DFT results

When the reaction [C5H7O2]* + MoCp2H2 → H* + [C5H7O2]MoH(C5H5)2 (MoCp2H2 = bis(cyclopentadienyl)dihydridomolybdenum) at a full inhibitor layer of acetylacetone (enol) (bound by Hacac + NH2* → C5H7O2* + NH3; 3.4 per nm²) on amorphous Si₃N₄ film surface with NH₂ and NH site densities of 4.3 and 4.3 nm⁻², respectively (A = 1.16 nm², P = 10 Pa) is calculated with transition-state theory on HSE06-D3(BJ)//r2SCAN+rVV10 (remark: not checked against measurements; a structure isn't fully relaxed; from a constrained structure, not a true saddle; its edge-sharing tetrahedra may be unusually reactive; one patch of a glass that a learned potential made; the final products' energy is unknown; the slab has a lower form; with estimated vibrations), the log10 of the net rate per site in s⁻¹, ignoring competing reactions (150 °C) is -70.9, the log10 of the net rate per site in s⁻¹, ignoring competing reactions (250 °C) is -57.7 and the log10 of the net rate per site in s⁻¹, ignoring competing reactions (350 °C) is -48.7.
We ran transition-state theory on optB88-vdW//r2SCAN+rVV10 on the reaction [CH3S]* + HfCp(NMe2)3 → NMe2* + [CH3S]Hf(C5H5)(NMe2)2 (HfCp(NMe2)3 = (cyclopentadienyl)tris(dimethylamido)hafnium) at a full inhibitor layer of methanethiol (bound by MeSH + OH* → CH3S* + H2O; 3.3 per nm²), less one molecule per cell, on amorphous HfO2 with 6.7 OH per nm² (1.19 nm² cell, gas at 10 Pa) (remark: not checked against measurements; one patch of a glass that a learned potential made; with estimated vibrations) and found that its log10 of the net rate per site in s⁻¹, ignoring competing reactions (150 °C) is -4.8, its log10 of the net rate per site in s⁻¹, ignoring competing reactions (250 °C) is -4.0 and its log10 of the net rate per site in s⁻¹, ignoring competing reactions (350 °C) is -4.2.
When the reaction C6H13S* → C6H13* + S* at a full inhibitor layer of hexanethiol (bound by HexSH → C6H13S* + ½ H2; 5.7 per nm²) on clean (0001) surface of ruthenium (simulation cell cross-section 1.57 nm²) is calculated with transition-state theory on rev-vdW-DF2//r2SCAN+rVV10 (remark: r2SCAN+rVV10 missed its lab check on layers' densities and losses; the loss may only thin the layer; the product can fall back, so it assumes a further step that takes 1 s; the products may lie far above their lowest places), the log10 of the net rate per site in s⁻¹, ignoring competing reactions (150 °C) is -4.3, the log10 of the net rate per site in s⁻¹, ignoring competing reactions (250 °C) is -3.4, the log10 of the net rate per site in s⁻¹, ignoring competing reactions (350 °C) is -2.9 and the log10 of the net rate per site in s⁻¹, ignoring competing reactions (450 °C) is -2.5.
We ran transition-state theory on optB88-vdW//r2SCAN+rVV10 on the reaction [C4H9S]* + HfCp(NMe2)3 → NMe2* + [C4H9S]Hf(C5H5)(NMe2)2 (HfCp(NMe2)3 = (cyclopentadienyl)tris(dimethylamido)hafnium) at a full inhibitor layer of butanethiol (bound by BuSH → C4H9S* + ½ H2; 6.1 per nm²), less one molecule per cell, on clean (111) surface of copper (A = 1.48 nm², P = 10 Pa) (remark: not checked against measurements; a surface atom is drawn up, over an unknown barrier; an inhibitor lifts off the surface, over an unknown barrier; from a constrained structure, not a true saddle; the final products' energy is unknown; with estimated vibrations) and found that its log10 of the net rate per site in s⁻¹, ignoring competing reactions (150 °C) is -25.7, its log10 of the net rate per site in s⁻¹, ignoring competing reactions (250 °C) is -21.3 and its log10 of the net rate per site in s⁻¹, ignoring competing reactions (350 °C) is -18.2.
When the reaction Hf(NMe2)4 → Hf(NMe2)3* + NMe2* (Hf(NMe2)4 = tetrakis(dimethylamido)hafnium) at a full inhibitor layer of trimethylamine (bound by NMe3 → C3H8N* + ½ H2; 3.4 per nm²) on clean (110) surface of tungsten (A = 1.48 nm², P = 10 Pa) is calculated with transition-state theory on optB88-vdW//r2SCAN+rVV10 (remark: not checked against measurements; no saddle was found; the inhibitors move aside, over an unknown barrier; the product can fall back, so it assumes a further step that takes 1 s; the products lie above the transition state; with estimated vibrations), the log10 of the net rate per site in s⁻¹, ignoring competing reactions (150 °C) is -41.1, the log10 of the net rate per site in s⁻¹, ignoring competing reactions (250 °C) is -37.0 and the log10 of the net rate per site in s⁻¹, ignoring competing reactions (350 °C) is -34.2.
We ran transition-state theory on r2SCAN+rVV10 on the reaction O-H* + MoO2Cl2 → O-MoO2Cl* + HCl at a full inhibitor layer of (diethylamino)trimethylsilane (bound by SiMe3(NEt2) + H* → SiC3H9* + C4H11N; 2.7 per nm²) on amorphous Al2O3 with 7.2 OH per nm² (1.11 nm² cell, gas at 10 Pa) (remark: not checked against measurements; one patch of a glass that a learned potential made; the slab has a lower form; with estimated vibrations) and found that its log10 of the net rate per site in s⁻¹, ignoring competing reactions (250 °C) is -2.0, its log10 of the net rate per site in s⁻¹, ignoring competing reactions (400 °C) is -1.8 and its log10 of the net rate per site in s⁻¹, ignoring competing reactions (550 °C) is -1.7.
We ran transition-state theory on optB88-vdW//r2SCAN+rVV10 on the reaction O-H* + Ru(chd)(CO)3 → O-Ru(CO)3(chd·H)* (Ru(chd)(CO)3 = tricarbonyl(1,3-cyclohexadiene)ruthenium) at a full inhibitor layer of butylphosphonic acid (bound by BuPO3H2 + OH* → PC4H10O3* + H2O; 3.4 per nm²), less one molecule per cell, on a-SiO₂ with a surface OH coverage of 4.1 per nm² (A = 1.45 nm², P = 10 Pa) (remark: not checked against measurements; one patch of a glass that a learned potential made; the product can fall back, so it assumes a further step that takes 1 s; the slab has a lower form; with estimated vibrations) and found that its log10 of the net rate per site in s⁻¹, ignoring competing reactions (150 °C) is -19.6, its log10 of the net rate per site in s⁻¹, ignoring competing reactions (250 °C) is -18.7 and its log10 of the net rate per site in s⁻¹, ignoring competing reactions (350 °C) is -18.1.
When the reaction OH* + BuSH → SBu* + H2O (BuSH = butanethiol) on a-MoO₃ with 4.1 OH/nm² (Mo native oxide model) (A = 1.46 nm², P = 10 Pa) is calculated with transition-state theory on rev-vdW-DF2//r2SCAN+rVV10 (remark: this method missed its lab check on sticking probabilities; one patch of a glass that a learned potential made; with estimated vibrations), the log10 of the net rate per site in s⁻¹, ignoring competing reactions (150 °C) is -10.9, the log10 of the net rate per site in s⁻¹, ignoring competing reactions (250 °C) is -8.3, the log10 of the net rate per site in s⁻¹, ignoring competing reactions (350 °C) is -6.6 and the log10 of the net rate per site in s⁻¹, ignoring competing reactions (450 °C) is -5.3.
When the reaction GaMe3 → C3H8Ga* + H* (by C-H scission; GaMe3 = trimethylgallium) at a full inhibitor layer of aniline (bound by aniline → C6H6N* + ½ H2; 2.6 per nm²) on clean (110) surface of molybdenum (A = 1.54 nm², P = 10 Pa) is calculated with transition-state theory on r2SCAN+rVV10 (remark: not checked against measurements; the inhibitors move aside, over an unknown barrier; with estimated vibrations), the log10 of the net rate per site in s⁻¹, ignoring competing reactions (150 °C) is -16.4, the log10 of the net rate per site in s⁻¹, ignoring competing reactions (250 °C) is -13.5 and the log10 of the net rate per site in s⁻¹, ignoring competing reactions (350 °C) is -11.5.
We ran transition-state theory on rev-vdW-DF2//r2SCAN+rVV10 on the reaction MoO2Cl2 → MoO2Cl* + Cl* at a full inhibitor layer of acetylacetone (enol) (bound by Hacac → C5H7O2* + ½ H2; 2.7 per nm²) on clean (0001) surface of cobalt (A = 1.47 nm², P = 10 Pa) (remark: not checked against measurements; from a constrained structure, not a true saddle; the adsorbed precursor is ionized, so this holds only at about one per cell; the product can fall back, so it assumes a further step that takes 1 s; the top may be a constrained point on the way into the layer; with estimated vibrations) and found that its log10 of the net rate per site in s⁻¹, ignoring competing reactions (250 °C) is -9.7, its log10 of the net rate per site in s⁻¹, ignoring competing reactions (400 °C) is -10.5 and its log10 of the net rate per site in s⁻¹, ignoring competing reactions (550 °C) is -11.0.
When the reaction Mo(cht)(CO)3 → C10H7MoO3* + H* (by C-H scission, on the surface's metal atoms; Mo(cht)(CO)3 = tricarbonyl(cycloheptatriene)molybdenum) on TiN(100) (clean surface) (A = 1.16 nm², P = 10 Pa) is calculated with transition-state theory on rev-vdW-DF2//r2SCAN+rVV10 (remark: this method missed its lab check on sticking probabilities; assumes that the H is carried off; the adsorbed molecule has a nearly broken bond; with estimated vibrations), the log10 of the net rate per site in s⁻¹, ignoring competing reactions (150 °C) is -7.1, the log10 of the net rate per site in s⁻¹, ignoring competing reactions (250 °C) is -3.4, the log10 of the net rate per site in s⁻¹, ignoring competing reactions (350 °C) is -1.5 and the log10 of the net rate per site in s⁻¹, ignoring competing reactions (450 °C) is -1.6.
When the reaction Ru(tmm)(CO)3 → Ru(CO)3* + tmm* (Ru(tmm)(CO)3 = tricarbonyl(trimethylenemethane)ruthenium) at a full inhibitor layer of bis(dimethylamino)dimethylsilane (bound by SiMe2(NMe2)2 → SiC4H12N* + C2H6N*; 1.3 per nm²), less one molecule per cell, on bare C54-TiSi₂(001) slab (A = 1.57 nm², P = 10 Pa) is calculated with transition-state theory on optB88-vdW//r2SCAN+rVV10 (remark: not checked against measurements; an upper limit; other bonds change too; the slab has a lower form; with estimated vibrations), the log10 of the net rate per site in s⁻¹, ignoring competing reactions (150 °C) is 4.2, the log10 of the net rate per site in s⁻¹, ignoring competing reactions (250 °C) is 4.2 and the log10 of the net rate per site in s⁻¹, ignoring competing reactions (350 °C) is 4.1.
We ran transition-state theory on rev-vdW-DF2//r2SCAN+rVV10 on the reaction O-H* + Ru(EtCp)2 → O-Ru(EtCp)* + EtCpH (Ru(EtCp)2 = bis(ethylcyclopentadienyl)ruthenium) at a full inhibitor layer of 3-hexyne (bound by hexyne + H* → C6H11*; 3.0 per nm²) on hydroxylated monoclinic ZrO2(-111), with 4.5 bridging OH per nm² (1.33 nm² cell, gas at 10 Pa) (remark: not checked against measurements; from a constrained structure, not a true saddle; the final products' energy is unknown; with estimated vibrations) and found that its log10 of the net rate per site in s⁻¹, ignoring competing reactions (150 °C) is -61.5, its log10 of the net rate per site in s⁻¹, ignoring competing reactions (250 °C) is -50.1 and its log10 of the net rate per site in s⁻¹, ignoring competing reactions (350 °C) is -42.4.
We ran transition-state theory on r2SCAN+rVV10 on the reaction O-H* + Hf(NMe2)4 → O-Hf(NMe2)3* + HNMe2 (Hf(NMe2)4 = tetrakis(dimethylamido)hafnium) at a full inhibitor layer of acetic acid (bound by AcOH + OH* → C2H3O2* + H2O; 3.8 per nm²), less one molecule per cell, on disordered RuO2 layer on Ru(0001), with 3.8 OH per nm² (a model of ruthenium's native oxide) (1.57 nm² cell, gas at 10 Pa) (remark: not checked against measurements; from a constrained structure, not a true saddle; one patch of a glass that a learned potential made; other bonds change too; the reference layer relaxed to a lower form; with estimated vibrations) and found that its log10 of the net rate per site in s⁻¹, ignoring competing reactions (150 °C) is 4.1, its log10 of the net rate per site in s⁻¹, ignoring competing reactions (250 °C) is 4.1 and its log10 of the net rate per site in s⁻¹, ignoring competing reactions (350 °C) is 4.0.
When the reaction O-H* + Hf(NMe2)4 → O-Hf(NMe2)3* + HNMe2 (Hf(NMe2)4 = tetrakis(dimethylamido)hafnium) at a full inhibitor layer of trimethoxy(propyl)silane (bound by Si(nPr)(OMe)3 + H* → SiC5H13O2* + CH4O; 2.0 per nm²), less one molecule per cell, on amorphous WO3 with 4.1 OH per nm² (a model of tungsten's native oxide) (1.46 nm² cell, gas at 10 Pa) is calculated with transition-state theory on optB88-vdW//r2SCAN+rVV10 (remark: not checked against measurements; from a constrained structure, not a true saddle; one patch of a glass that a learned potential made; with estimated vibrations), the log10 of the net rate per site in s⁻¹, ignoring competing reactions (150 °C) is 3.3, the log10 of the net rate per site in s⁻¹, ignoring competing reactions (250 °C) is 2.2 and the log10 of the net rate per site in s⁻¹, ignoring competing reactions (350 °C) is 1.0.
When the reaction O-H* + Ru(EtCp)2 → O-Ru(EtCp)* + EtCpH (Ru(EtCp)2 = bis(ethylcyclopentadienyl)ruthenium) at a full inhibitor layer of aniline (bound by aniline + OH* → C6H6N* + H2O; 3.6 per nm²), less one molecule per cell, on wurtzite CoO(0001) with 5.7 bridging OH per nm² (a model of cobalt's native oxide) (1.40 nm² cell, gas at 10 Pa) is calculated with transition-state theory on rev-vdW-DF2//r2SCAN+rVV10 (remark: not checked against measurements; the reference layer relaxed to a lower form; this method nearly closes the oxide's gap; with estimated vibrations), the log10 of the net rate per site in s⁻¹, ignoring competing reactions (150 °C) is -27.7, the log10 of the net rate per site in s⁻¹, ignoring competing reactions (250 °C) is -22.6 and the log10 of the net rate per site in s⁻¹, ignoring competing reactions (350 °C) is -19.1.